Co on Hf's site in monoclinic HfO2 (P21/c) (charge -1, spin 2, about C1 symmetry, nucleus: O with 3 Hf at 2.12 to 2.22 Å and 1 Co at 2.17 Å, 2.17 Å from the atom with the most spin) was studied in HSE06, where its ¹⁷O principal hyperfine coupling constant (smallest in magnitude) equals -5.65 MHz, its intermediate-magnitude principal value of the ¹⁷O hyperfine tensor equals -6.63 MHz, its ¹⁷O principal hyperfine coupling constant (largest in magnitude) equals -17.2 MHz and its core-polarisation term of the isotropic ¹⁷O HFCC equals 2.95 MHz.

substitutional Cu on the Ta site in amorphous Ni50Ta50 (mean over sites) was studied in r²SCAN (remark: not checked against measurements; a learned potential made the glass; only 2 sites gave a value), where its E_f of the substitutional defect relative to bulk Cu and bulk Ta equals 0.15 eV.

gaseous TaO2 (name: tantalum dioxide) was studied in binary-encounter-Bethe (BEB) theory on Hartree-Fock orbitals with an ωB97M-V threshold (remark: not checked against measurements; Hartree-Fock's electronic state may differ from DFT's), where its electron-impact ionization rate constant (Maxwellian EEDF, T_e = 2 eV) equals 2.4e-16 m³/s, its electron-impact ionization rate constant (Maxwellian EEDF, T_e = 3 eV) equals 1.7e-15 m³/s, its electron-impact ionization rate constant (Maxwellian EEDF, T_e = 5 eV) equals 1e-14 m³/s and its electron-impact ionization rate constant (Maxwellian EEDF, T_e = 10 eV) equals 5.1e-14 m³/s.

Within HSE06, a Si vacancy near the interface of SiO2 on 4H-SiC(11-20) (0.7 Å into the 4H-SiC from interface 2, at a site bonded to 3 C + 1 O) (remark: one site in one model; the defect moves or rebonds away from this site) is found to have a total spin moment in charge state +1 of 1 μ_B, a minimum cross-vacancy O-C distance, q = +1 of 1.42 Å and a largest atomic Hirshfeld spin population, on C, charge state +1 of 0.56 μ_B.

B2 PdCu (Pm-3m) (averaged over orientations, single crystal with fully diffuse surfaces) was studied in PBEsol + a Boltzmann size-effect model (remark: not checked against measurements; its bulk resistivity comes from a calculation that missed its lab check), where its resistivity of a 5 nm wide square wire at 295 K equals 22.4 micro-ohm cm, its resistivity of a 10 nm wide square wire at 295 K equals 13.6 micro-ohm cm, its resistivity of a 20 nm wide square wire at 295 K equals 9.02 micro-ohm cm and its resistivity of a 50 nm wide square wire at 295 K equals 6.19 micro-ohm cm.

Within RPBE on r2SCAN+rVV10 geometries, Zn adatom on free-standing graphene with a divacancy having 4 edge C atoms substituted by O (remark: not checked against measurements) is found to have a through-sheet diffusion barrier from where the atom lands of 3.85 eV.

a single Al dopant replacing a host atom 2.2 Å under the Ti(0001) surface was studied in RPBE on rescaled rev-vdW-DF2 geometries (remark: the same calculation in rev-vdW-DF2 missed its lab check on pure metals; magnetic, but relaxed without spin), where its Al_Ti defect formation energy with chemical potentials from solid Al and solid Ti equals -0.81 eV and its energy of the impurity at this site relative to the same kind of site 4.5 Å deep (negative means more stable here) equals 0.15 eV.

the reaction CCHCHCCCO* → CCHCHCC* + CO* on Rh(211) was studied in rev-vdW-DF2 (remark: this method missed its lab check), where its forward activation barrier from the adsorbed reactant equals 0.27 eV.

The (100) face of cubic platinum (Fm-3m) (15.8 Å slab, relaxed in the 1×1 cell, cut between atomic planes 1.97 Å apart, for the outermost Pt atom) was studied in r²SCAN (remark: a lower, probably false magnetic state was set aside), where its vertical shift from the bulk lattice site (positive towards the vacuum) equals -0.07 Å, its lateral displacement relative to the bulk-terminated position equals 0.00 Å, its q_Bader equals -0.06 e and its shortest Pt-Pt interatomic distance equals 2.745 Å.

Within r2SCAN-D4/SMD//B3LYP-D4 with no outer waters, the ligand-exchange equilibrium [GeF2(OH)3]⁻ + HF ⇌ [GeF3(OH)2]⁻ + H2O in water (remark: not checked against measurements, and ωB97M-V/SMD's mean absolute error on binding constants is 8.1 log units) is found to have a logarithmic equilibrium constant log K at 25 °C of 6.0.

Within PBEsol (partly with r2SCAN force constants) + T-matrix and Boltzmann transport, the point defect Si(N) in gallium nitride (charge -1, no free-carrier scattering, 1e20 defects/cm³, 300 K, relaxation-time approximation) (remark: the same calculation in r2SCAN missed its lab check on dopants that give free carriers; the defect's scattering is probably a little low; the change in the bonds probably reaches beyond the atoms calculated) is found to have a frequency below which phonons carry 50% of the heat of 2.1 THz and a phonon mean free path at 50% cumulative thermal conductivity of 730 nm.

Within rev-vdW-DF2, the band of the Si-O stretch of OH bonded to Mo and Si (mixed with the motion of the slab's own bonds; one mode per cell) at the reacting site before the step O-H* + O-MoCl4* → (O)2MoCl3* + HCl (earlier: MoCl5 binds at O-H and loses Cl as HCl) on amorphous SiO2 surface with 4.1 OH groups per nm² (1.5 nm² cell) (remark: such values missed their lab check in r2SCAN+rVV10; one small patch, and a learned potential made the glass; less sure, as it couples to atoms that were held) is found to have a harmonic frequency of 813 cm-1.